DFT results

At the PET-OMAD-S (machine-learned potential) level, CdZn$_{4}$Te$_{5}$ (space group R3m) shows a single-crystal elastic constant C44 of 18.35 GPa, a Hill-averaged Poisson ratio of 0.306, a longitudinal sound velocity v$_{l}$ (polycrystalline) of 3.583 km s⁻¹, a transverse acoustic velocity v$_{T}$ in polycrystalline form of 1.894 km s⁻¹ and a Debye temperature derived from elastic moduli of 204.7 K.

According to PET-OMAD-S (machine-learned potential), Na3In3SeS5 (space group P31m) (at 1.5 GPa) has a lowest q = 0 optical phonon frequency ν$_{opt}$ (minus sign if imaginary) of 82.10 1/cm.

At the r²SCAN level, La$_{3}$ScS$_{6}$ (space group P3m1) shows a static dielectric constant of 23.

At the r²SCAN level, Fe$_{3}$Ga (space group Immm) (+2% axial strain in the [010] direction) shows an electronic density of states near the Fermi level (within about 0.2 eV) of 0.467 states/eV per atom, an average v$_{F}$ of 4.767 10⁵ m/s, a spin polarization ratio near the Fermi energy of -32.59 %, a largest on-site spin moment of 2.737 μB, a total energy per atom referenced to zero strain of 2.793 meV atom⁻¹ and a σ (uniaxial, tension positive) of 3.741 GPa. Experiment gives unstrained Fe3Ga (Fm-3m) an ordered moment of 2.18 μB (for Fe, 298 K, site D).

According to HISS+SOC, Ca$_{2}$AuCu (space group P4/mmm) has an electronic density of states near the Fermi level (within about 0.2 eV) of 0.584 states/eV per atom and an average v$_{F}$ of 5.972 10⁵ m/s.

According to MEAM (force field), FeCoNi$_{2}$ (space group P4/mmm) ((001)-plane biaxial strain: -1%) has a lowest q = 0 optical phonon frequency ν$_{opt}$ (minus sign if imaginary) of 213.7 1/cm.

At the PBEsol level, MgZr$_{2}$C (space group R$\bar{3}$m) (at the lattice parameters of MgTi$_{2}$C) (remark: doubtful) shows a basal-plane Drude plasma energy ħω_p of 3.405 eV.

According to r²SCAN, Mg$_{2}$Hg$_{2}$RhNi (space group C2) has a K$_{0}$ of 88 GPa.

At the r²SCAN level, Si5C3Ge2 (space group I-4m2) (+0.8% biaxial strain in the (001) plane) shows a lowest q = 0 optical phonon frequency ν$_{opt}$ (minus sign if imaginary) of 88.12 1/cm.

According to HSE06, BaCa3Be2N4 (space group Amm2) has an atomic volume of 16 Å3/atom.

At the PBEsol level, Cd2Ag3 (space group Immm) (remark: without LO-TO splitting) shows a highest optical phonon frequency at Γ of 151 1/cm.

At the GLLB-SC level, tetragonal perovskite PbTiO$_{3}$ ((110)-plane biaxial strain: +2%) shows a calculated band gap of 3.3 eV.

According to OFR2, Sc2Te2Se (space group Cc) has a ΔE$_{f}$ of -1.4 eV/atom.

At the r²SCAN level, Ba$_{4}$CaS$_{5}$ (space group R$\bar{3}$m) shows an electron effective mass m* of 0.45 m0.

According to SevenNet-0 (machine-learned potential), Co5Al2 (space group R-3m) (remark: without LO-TO splitting) has a highest optical phonon frequency at Γ of 405 1/cm.

According to r²SCAN, Ba$_{2}$LiAuAs$_{2}$ (space group P$\bar{6}$m2) ((10$\bar{1}$0)-plane biaxial strain: +1%) (remark: without LO-TO splitting) has a highest optical phonon frequency at Γ of 342 1/cm.

At the PBEsol level, LiVTe$_{2}$ (space group P6$_{3}$/mmc) (+2% biaxial (0001) strain at constant perpendicular cell length) shows a calculated band gap of 0.2 eV.

At the r²SCAN level, PtGeSi (space group Imm2) shows an atomic volume of 16 Å3/atom.

At the r²SCAN level, V$_{5}$Ni (space group P2/m) ((001)-plane biaxial strain: +1%) shows an atomic volume of 13 Å3/atom.

At the SG4 level, ScY3Ag2 (space group P4/mmm) (on the lattice of LaY3Ag2) shows an electronic density of states near the Fermi level (within about 0.2 eV) of 1.179 states/eV per atom.

At the HSE06 level, KLiS (space group P-6m2) shows a calculated direct band gap of 3.753 eV.

According to HSE06, NaGeP (space group P3m1) has a calculated direct band gap of 2.176 eV.

At the HSE06 level, In$_{2}$Al$_{3}$GaAs$_{4}$P$_{2}$ (space group Cm) (at p = 3 GPa) shows a distance from P to its farthest first-shell neighbor of 2.526 Å and a (V − V$_{0}$)/V$_{0}$ of -3.753 %.

According to PBEsol, Cu$_{2}$Ga$_{2}$Ge (space group P$\bar{3}$m1) (at the lattice parameters of Rh$_{2}$Ga$_{2}$Ge) has an electronic density of states near the Fermi level (within about 0.2 eV) of 0.344 states/eV per atom, an intraband plasma frequency ω$_{p}$ (isotropic average) of 7.497 eV, a basal-plane Drude plasma energy ħω_p of 7.503 eV, a bare c-axis plasma frequency ω$_{p}$,c of 7.484 eV, a ρ$_{0λ}$ averaged over transport directions of 9.286 10⁻¹⁶ Ω m² and an ab-plane ρ × λ of 9.231 10⁻¹⁶ Ω m².